First-principles data

## monoclinic Lu₃GeS₂ in C2/c
r²SCAN results
G: 64 GPa
Young modulus: 155 GPa

## BeCdSn2P4 in I-4
r²SCAN results
BTE-calculated LTC along the a axis at 300 K using r2SCAN: 18.53 W/(m K)
phonon thermal conductivity along b at 300 K from r²SCAN Boltzmann transport calculations: 18.53 W/(m K)
κ_L along c at 300 K (r2SCAN-BTE): 17.21 W/(m K)
mean free path above which phonons carry half of the heat at 300 K (Boltzmann transport, r²SCAN): 390.9 nm
direction-averaged phonon thermal conductivity of the isotopically pure crystal at 300 K from the Boltzmann transport equation with r2SCAN: 19.44 W/(m K)
proportion of heat-carrying phonon scattering due to four-phonon interactions in an r2SCAN BTE calculation at 300 K: 7.7 %

## tetragonal Ta₃Si₂ in P4/mbm
r2SCAN+rVV10 results
bulk elastic modulus: 228 GPa

## monoclinic WCs₂OF₆ in Cc
HSE results
theoretical lowest direct bandgap: 6.83 eV
theoretical band-gap energy (incl. SOC): 6.74 eV
calculated density: 4.64 g/cc
energy above the lowest-energy combination of other phases: -31 meV atom⁻¹

## NaThS2 in R-3m
r2SCAN+rVV10 results
median-to-maximum ratio of the plasma frequencies along the three principal axes: 1
planar-surface α_s: 73 %
luminous transmittance in daylight (10 nm film): 84 %
plasmonic FOM (−Re ε/Im ε) at 633 nm: 0.00
reflectance R at λ = 633 nm: 12 %
polarization-dependent reflectance difference (633 nm): 11 points

## orthorhombic Mg₂SrSi₂O₇ in Cmcm
r²SCAN results
formation enthalpy: -3.13 eV per atom

## YGeSbO6 in P312, temperature: 300
Boltzmann equation in PET-MAD, on a structure that the potential relaxed and DFT didn't results
proportion of lattice thermal conductivity due to interband phonon tunnelling at 300 K (Boltzmann transport, machine-learned interatomic potential): 1.65 %
four-phonon scattering fraction for heat-carrying phonons at 300 K (BTE, MLIP): 2.1 %
mean free path above which phonons carry half of the heat at 300 K (Boltzmann transport, machine-learned potential): 45.9 nm
lattice thermal conductivity κ_a at 300 K (Boltzmann transport, ML potential): 15.17 W/(m K)
b-axis lattice thermal conductivity at 300 K (machine-learned interatomic potential, phonon BTE): 15.17 W/(m K)
lattice thermal conductivity along [001] at 300 K obtained by solving the BTE with MLIP force constants: 11.01 W/(m K)

## TiWMoO8 in P21, gap: HSE06, wavelength: 589, thickness: 500
r2SCAN+rVV10 with independent particles and HSE06's gap, where absorption reaches 1 per μm results
remark: 0.35 eV above the gap
threshold energy hν for an absorption coefficient of 1 per micron: 3.52 eV

## Li2Pt2As in C2/c
r²SCAN results
volume per atom: 17.0 Å³ per atom

## rhombohedral Ge₂SbTe₄ in R-3m
r²SCAN results
current spin polarization P (majority minus minority): 0.00 %
ω_p,min over all directions: 3.08 eV
free-carrier plasma frequency along the direction where it is highest: 3.79 eV
ρλ figure of merit: 22.5 10⁻¹⁶ Ω m²
ρ × λ (best axis): 20.2 10⁻¹⁶ Ω m²
highest ρλ among the transport axes: 29.0 10⁻¹⁶ Ω m²

## monoclinic nickel(II) dichromate (NiCr₂O₇) in P2₁/c
r2SCAN+U results
calculated density: 3.08 g/cc
energy above the lowest-energy combination of other phases: 11 meV atom⁻¹

## tetragonal lithium yttrium tetrafluoride (LiYF₄) in I4₁/amd
r²SCAN results
calculated density: 3.62 g/cc
energy above the lowest-energy combination of other phases: 24 meV atom⁻¹
atomisation energy per atom: 5.57 eV per atom
experimental value: LiYF4 (tetragonal, I41/a): density = 3.99 g/cm³ (single crystal, undoped)

## rhombohedral barium selenite (BaSeO₃) in R3m
r²SCAN results
volume per atom: 16.8 Å³ per atom

## RbTeO3 in Fm-3m, (111) surface
r²SCAN results
remark: perhaps lowered by a distortion
surface energy per unit area: 0.27 J m-2

## monoclinic ThBiLa₃O₄Te in Pm
HSE results
formation enthalpy: -3.01 eV per atom

## beta-gallium monoselenide
r2SCAN with independent particles and HSE06's gap, where absorption reaches 1 per μm results
remark: by direct transitions alone, 0.30 eV above the indirect gap
threshold energy hν for an absorption coefficient of 1 per micron: 2.06 eV